When GeNb3Si2V2 (Cmcm) is calculated with r2SCAN meta-GGA (remark: the magnetic order is undecided), the net magnetization is 0.00 μ_B/atom. We ran r2SCAN meta-GGA on CsCl-type OsSi and found that its calculated bandgap is 0.00 eV. When OsSi (cubic FeSi type, P213) is measured, the band gap is 0.34 eV (300 K). When RuAl with 2% Sn for Al is calculated with DFT (PBE), the APB energy on the glide plane is 705 mJ/m², the APB energy on the cross-slip plane is 982 mJ/m², the relative lattice constant change Δa/a due to the solute is 0.340 % and the site exchange energy Eex is 2.33 eV. When NaS2Sc (R-3m) is calculated with r2SCAN meta-GGA, the atomic volume is 20.1 Å³ per atom. When InLaPtSn2 (P4/nmm) is calculated with r2SCAN meta-GGA, the density ρ is 8.92 g/cm^3, the formation energy ΔEcp relative to the most competing phases is 65 meV per atom, the atomisation energy per atom is 4.43 eV/atom and the Fermi-level density of states is 0.29 per eV per atom. We ran VASP (r2SCAN) on GaAs:Si ([Si] = 1×10¹³ cm⁻³, ε = +0.3%) (remark: the next with an even envelope) and found that its energy gap to the next level is 12.2 meV. When the (111) surface of ScPb (Fm-3m) is calculated with r2SCAN+rVV10, the E_surf is 0.82 J/m^2. When Br3Cd2 (P-3m1) is calculated with r2SCAN meta-GGA, the high-frequency dielectric constant ε∞ (r2SCAN) is 4.14. We ran DFT (PBE) on B2Ir2Si(103) (I4/mmm) and found that its E_surf is 1.11 J/m^2. We ran VASP (PBE, half hole) on the silicon dimer terminated by H3CO– (left) and –Br (right) at a strain of +1.5% and found that its Si 2p CLS (left atom) is 0.75 eV and its Si 2p binding energy shift of the right atom is 0.59 eV. We ran DFT (PBEsol) on GeLaPd (I41md) and found that its density ρ is 7.85 g/cm^3 and its Fermi-level density of states is 0.59 per eV per atom. We ran r2SCAN+D3 on BrF4LaRb2 (P4/mmm) and found that its atomic volume is 21.8 Å³ per atom. When 4H-SiC, doped with 10^20.15 cm⁻³ Ga, grown at 2200 °C with anion share 1 is calculated with VASP (PBEsol with hybrid band edges), the chemical potential excess over saturation is 0.537 eV. When the AlP/SiGe heterostructure with a cation-first interface and +2.2% strain in SiGe is calculated with our DFT code (PBE) (remark: positive if it keeps its carrier in the second material), the ΔEv is 1.30 eV and the CBO is -0.113 eV. When C2LaNi (Amm2) is calculated with r2SCAN meta-GGA, the net magnetization is 0.00 μ_B/atom. When Sb3Ti5 (I4/mcm) is calculated with r2SCAN meta-GGA, the ΔHf is -0.52 eV/atom. When NpPt2Si2 (P4/nmm) is calculated with r2SCAN meta-GGA, the calculated bandgap is 0.00 eV. When CuLaRhSn2 (P4/nmm) is calculated with r2SCAN meta-GGA, the atomic volume is 21.8 Å³ per atom. We ran r2SCAN meta-GGA on N8Ti7 (Fm-3m) and found that its density ρ is 5.01 g/cm^3, its atomisation energy per atom is 6.57 eV/atom and its Fermi-level density of states is 0.33 per eV per atom. We ran r2SCAN+rVV10 on CdHf2 (I4/mmm) and found that its atomic volume is 21.3 Å³ per atom. We ran r2SCAN+rVV10 on TlMgCl3 (Cmcm) (no spin) and found that its density ρ is 4.64 g/cm^3 and its atomisation energy per atom is 3.46 eV/atom. We ran r2SCAN meta-GGA on Pd4As3Te2 (R3m) and found that its density ρ is 8.14 g/cm^3, its formation energy ΔEcp relative to the most competing phases is 86 meV per atom, its atomisation energy per atom is 3.56 eV/atom and its Fermi-level density of states is 0.46 per eV per atom. We ran DFT (PBE) on Ba2BiSb2(110) (Immm) and found that its E_surf is 0.31 J/m^2. We ran VASP (PBEsol) on SnSe, doped with 10^18.8 cm⁻³ Na, grown at 300 °C with anion share 1 and found that its decimal logarithm of the hole number density per cubic centimetre is 19.54 and its chemical potential excess over saturation is -0.319 eV. When Sr3Be4N4Te (I4/mcm) is calculated with r2SCAN meta-GGA, the high-frequency dielectric constant ε∞ (r2SCAN) is 5.36. We ran r2SCAN+rVV10 on La2SnSb3 (P-4m2) and found that its ΔHf is -0.90 eV/atom. We ran r2SCAN meta-GGA on RhScSi (Pnma) and found that its density ρ is 6.12 g/cm^3, its formation energy ΔEcp relative to the most competing phases is -78 meV per atom, its atomisation energy per atom is 5.88 eV/atom and its Fermi-level density of states is 0.35 per eV per atom. When H2NaO4V (Pbcn) is calculated with r2SCAN meta-GGA, the ΔHf is -1.89 eV/atom. We ran r2SCAN meta-GGA on GdPdZn (P-62m) and found that its atomic volume is 19.9 Å³ per atom. We ran DFT (PBEsol) on Cu4Ge4La3 (Immm) and found that its ΔHf is -0.65 eV/atom. We ran VASP (PBEsol with hybrid band edges) on BAs (dopant: Be, doping density: 10^19/cm³, growth: 900 °C at anion share 1) (remark: an upper limit) and found that its log10 of the compensating charge density in cm⁻³ is 12. We ran DFT (PBEsol) on Mg4P6Rh7 (Im-3m) and found that its density ρ is 6.99 g/cm^3 and its Fermi-level density of states is 0.28 per eV per atom.